BaNi4O8 in #166 / DFT-LDA / mean density of states in a window of roughly ±0.4 eV centred on EF: 0.742 states/eV per atom / spin polarization near EF: 41.77 % / max. atomic spin moment ms: 0.539 Bohr magnetons
CdZn3S2Te2 in #6, neutral Zn-on-S antisite (ZnS) (next to 1 Cd and 3 Zn), supercell of 32 atoms / DSH (remark: doubtful) / calculated largest gap near EF: 0.636 eV / calculated ε(lowest unoccupied) − ε(highest occupied): 0.636 eV